MgZn5SeTe5 (P1, No. 1), point defect Ga_Zn (site 1 of 5), 1 out of 10 by DFT (LDA) (remark: doubtful: it includes the strain energy of another functional's geometry) → energy of substitution 0.71 eV
Y2SnTe4 (P-1), Pb substituting for Sn, 1 in 5 by MACE-MPA-0 (machine-learned potential) → energy of substitution -0.30 eV
Ti6Ni7Al16 (Fm-3m), Co substituting for Ni (site 1 of 2), 1 in 7 by DFT (LDA) (remark: doubtful: it includes the strain energy of another functional's geometry) → energy of substitution 0.00 eV
Ba-Ca-Mg-In compound BaCa2Mg2In2 (R-3m, No. 166), point defect Ge_In, 1 out of 8 by SevenNet-0 (machine-learned potential) → energy of substitution -0.43 eV
Zr-Ag-Al compound ZrAgAl (P63/mmc, No. 194), point defect Hg_Al, 1 out of 12 by r²SCAN+SOC (remark: doubtful: it includes the strain energy of another functional's geometry) → energy of substitution 0.40 eV
MgHg3S4 (P-43m), Cu substituting for Mg, 1 in 4 by DFT-HSE06 → energy of substitution 3.46 eV
tungsten silicide W2Si (Fddd, No. 70), point defect Al_Si, 1 out of 12 by DFT-PBEsol → energy of substitution 1.02 eV
mercury phosphide HgP2 (P43212, No. 96), point defect Sb_P (next to 2 P), 1 out of 32 by DFT-r2SCAN → energy of substitution 0.61 eV
double perovskite NaMgLaTeO6, point defect Li_Na, 1 out of 4 by DFT-HSE06 (remark: doubtful: it includes the strain energy of another functional's geometry) → energy of substitution 0.14 eV
Ni9Ge2As (P4/mmm, No. 123), point defect Bi_Ge, 1 out of 8 by optB88-vdW (remark: doubtful: it includes the strain energy of another functional's geometry) → energy of substitution 2.02 eV
A15 Nb3Sn (Pm-3n), Hf substituting for Nb, 1 in 24 by DFT-r2SCAN → energy of substitution 0.07 eV
Tl3BS3 (P21/m, No. 11), point defect Br_S (site 2 of 2), 1 out of 12 by r²SCAN+rVV10 (remark: doubtful) → energy of substitution 0.71 eV
ordered Ga0.75Al0.25P (I212121, No. 24), point defect Pb_Al, 1 out of 4 by DFT-PBEsol → energy of substitution 2.56 eV
2H-TaSe2, point defect Ga_Ta, 1 out of 8 by MACE-MPA-0 (machine-learned potential) (remark: doubtful: it includes the strain energy of another functional's geometry) → energy of substitution 2.55 eV
Sr-Co-Al compound SrCo2Al9 (P6/mmm, No. 191), point defect Zn_Co, 1 out of 4 by PET-OMat-S (machine-learned potential) → energy of substitution 2.51 eV
K4BeAs2 (R-3m), Te substituting for As, 1 in 8 by DFT-HSE06 (remark: doubtful: it includes the strain energy of another functional's geometry) → energy of substitution 0.11 eV
strontium bismuth arsenide Sr5BiAs2 (Fmmm, No. 69), point defect Sb_As, 1 out of 8 by MACE-MPA-0 (machine-learned potential) → energy of substitution 0.45 eV
double perovskite Ba2InTaO6, point defect Sr_Ba, 1 out of 8 by DFT-r2SCAN (remark: doubtful: it includes the strain energy of another functional's geometry) → energy of substitution 0.24 eV
Ti-Ir-Al compound Ti6Ir7Al16 (Fm-3m, No. 225), point defect Zn_Al (13-fold site), 1 out of 16 by SOGGA → energy of substitution 1.04 eV
Cr-Pt-Pd compound CrPt2Pd (P4/mmm, No. 123), point defect Co_Cr, 1 out of 8 by DFT-HSE06 (remark: doubtful: it includes the strain energy of another functional's geometry) → energy of substitution 0.12 eV
Cu2HgSnSeTe3 (Cm), S substituting for Se, 1 in 4 by DFT-PBEsol → energy of substitution -0.08 eV
Ti3C2N (C2/m, No. 12), point defect Zr_Ti (site 2 of 2), 1 out of 15 by DFT-HSE06 (remark: doubtful: it includes the strain energy of another functional's geometry) → energy of substitution 0.64 eV
Ni2SiO4 (Fd-3m, No. 227), point defect Mn_Ni, 1 out of 8 by DFT-r2SCAN → energy of substitution -1.36 eV
Bi2O2Se (I4/mmm, No. 139), point defect Zn_Bi, 1 out of 10 by MACE-MPA-0+D3(BJ) (machine-learned potential) → energy of substitution 1.10 eV